1. MnNiSn in P6₃/mmc: PBEsol lowest ω_opt(Γ) (< 0 if imaginary) 79.47 cm-1
2. (001)-oriented GeIrMg surface in P4/nmm, 12.3 Å film: MACE-MPA-0 (machine-learned potential) specific surface energy 0.78 J/m²
3. PdAu2 in R-3m, (11-20) surface, 8.5 Å film: EAM (force field) specific surface energy 1.31 J/m²
4. NbPd₈ in I4/mmm: PBEsol bulk modulus B 212 GPa
5. Hf3Ir in Pm-3n: vdW-DF-cx electronic density of states near the Fermi level (within about 0.4 eV) 1.115 states/eV per atom
6. ordered Zr₀.₅Ti₀.₅Ge₂O₆ in C2, Tiᵢ⁰ defect, 36-atom cell, from the pure elements: PBEsol (remark: doubtful) ΔE_f -1.41 eV
7. Ca₃Pd₂ in R3̄, La(Ca) defect (14-fold site), 1 in 18: r²SCAN electronic density of states near the Fermi level (within about 0.4 eV) 0.422 states/eV per atom
8. GdSn₆V₆ in P6/mmm, Bi(Sn) defect (6-fold site), 1 in 18: r²SCAN ΔE_sub 0.69 eV
9. MgSnP in R-3m, (0001) surface, 9.1 Å film: HSE06 (remark: doubtful: it includes the strain energy of another functional's geometry) specific surface energy 0.29 J/m²
10. monoclinic Pt₃Si: HSE06 computed VBM–CBM gap 0.00 eV
11. CuLaO₃ in R3̄c, In(Cu) defect, 1 in 8: r²SCAN lattice parameter a 5.541 Å, c-axis length 13.31 Å, mean distance between the dopant and its 6 nearest neighbours 2.098 Å, atomic volume change ΔΩ/Ω_0 2.931 %
12. MnNi3Ga2 in P-3m1: PBEsol (remark: without LO-TO splitting) highest optical phonon frequency at Γ 261 cm-1
13. β-Mn-type Al₂CMo₃: r2SCAN+SOC ΔH_f -0.22 eV atom⁻¹
14. (101)-oriented NiRh₄ surface in I4/m, 9.4 Å film: r2SCAN-L (remark: doubtful: it includes the strain energy of another functional's geometry) specific surface energy 2.46 J/m²
15. CdF₆Zr in Fm3̄m, Cd(Zr)⁰ defect, 32-atom cell, from the pure elements: r2SCAN+D3(BJ) ΔE_f 14.15 eV
16. CoRhTa₄ in P4/mcc, Fe(Co) defect, 1 in 4: PBEsol ΔE_sub 0.26 eV
17. (311)-oriented L12 GeNi₃ surface, 5.3 Å film: PBEsol work function φ 4.67 eV
18. (101̄0)-oriented NbNi₂ surface in P6₃/mmc, 12.3 Å film: BEEF-vdW electronic density of states near the Fermi level (within about 0.2 eV) 1.356 states/eV per atom
19. FeLa₂LiO₆ in R3̄, Ir(Fe) defect, 1 in 4: r2SCAN+rVV10 (remark: not the ground state) net spin magnetic moment per cell 11 μB, largest on-site spin moment 2.412 μB
20. N₃RuTa₂ in P6̄2m: r2SCAN+SOC ΔH_f -0.85 eV atom⁻¹
21. (110)-oriented Ba₃Mg₂ surface in P4/mmm, 12.1 Å film: N12 electronic density of states near the Fermi level (within about 0.2 eV) 1.262 states/eV per atom
22. LiNbO3-type O₃TiZn, Cd(Zn) defect, 1 in 8: r²SCAN computed largest energy gap near the Fermi level 3.268 eV, computed highest occupied to lowest unoccupied eigenvalue gap 3.268 eV [experiment: undoped O3TiZn (R-3): band gap 3.1 eV]
23. CGaTa₂ MAX phase in P6₃/mmc, Cl(C) defect, 1 in 8: r²SCAN lattice parameter a 3.094 Å, c-axis length 13.97 Å, mean distance between the dopant and its 6 nearest neighbours 2.439 Å, atomic volume change ΔΩ/Ω_0 2.208 %
24. LiNbO3-type O₃SnZn in R3c, Ru(Sn) defect, 1 in 8: r²SCAN (remark: doubtful: the run may have ended in a false, metastable or unconverged electronic or spin state) ΔE_sub 2.96 eV